low-density amorphous structure of InGaZnO4 at 5.53 grams per cubic centimetre, In atom (neighbours O at 2.09, 2.15, 2.18, 2.20, 2.25 and 2.26 Å; nearest metal Ga at 2.79 Å; 4.91 Å from the defect) at an O vacancy holding one H (charge 0; as H on metal; the missing O was bonded to 2 In and 1 Zn; nearest metals In at 1.9 Å, In at 2.3 Å, Zn at 2.4 Å, In at 3.2 Å and Zn at 3.3 Å) / r²SCAN (remark: not checked against measurements; a learned potential made the glass; this method's Ga and In couplings were 30 to 70% too small in two measured radicals; the isotropic part lacks core polarization; this form is never the stable one in HSE06) / isotropic hyperfine constant A_iso of ¹¹⁵In: 78.4 MHz / smallest-magnitude principal value of the ¹¹⁵In hyperfine tensor: 77.2 MHz / principal value of A(¹¹⁵In) with the second-largest magnitude: 78.0 MHz / ¹¹⁵In HFCC (largest-magnitude principal component): 80.0 MHz